- In2BiSe (R-3m): r²SCAN+D4 (remark: doubtful) density of states within about 0.2 eV of the Fermi level 0.355 states/eV per atom
- Zr2RuGe2 (P4/mbm), uniaxial strain ε = -0.5% along [110]: HSE density of states within about 0.2 eV of the Fermi level 0.232 states/eV per atom, energy relative to the unstrained cell 0.398 meV/atom, uniaxial stress, positive in tension -1.447 GPa
- MoW2S4Se2 (P-3m1): LDA density of states within about 0.2 eV of the Fermi level 0.430 states/eV per atom
- YCo3Ni2 (P6/mmm), parallel (FM) spin order: r²SCAN density of states within about 0.2 eV of the Fermi level 0.887 states/eV per atom, spin polarisation near the Fermi level -66.71 %, largest spin moment on one atom 1.867 μB
- Pd2AgCu2In (P3m1), on the lattice of Ni2AgCu2In: GGA-PBEsol density of states within about 0.2 eV of the Fermi level 0.311 states/eV per atom
- VWSiC3 (P3m1): GGA-PBEsol density of states within about 0.2 eV of the Fermi level 0.452 states/eV per atom
- NiCu2 (P-3m1): LAK density of states within about 0.2 eV of the Fermi level 0.601 states/eV per atom, mean Fermi velocity 4.820 10⁵ m/s
- L11 PtCu (R-3m), uniaxial strain ε = -1% along [11-20]: rMGGAC (remark: doubtful: the run may have ended in a false, metastable or unconverged electronic or spin state) density of states within about 0.2 eV of the Fermi level 0.451 states/eV per atom, mean Fermi velocity 7.263 10⁵ m/s